Computed values

Crystal  Symmetry  Case  Method  Average nearest-neighbor distance [angstrom]  d_min(Mo–first shell) [angstrom]  Longest Mo–X distance (X = first-shell neighbor) [angstrom]
Ta-W-Mo compound Ta2W9Mo  No. 164  +1.6% biaxial strain in the (11-20) plane, other dimensions held  r2SCAN  2.768  2.764  2.794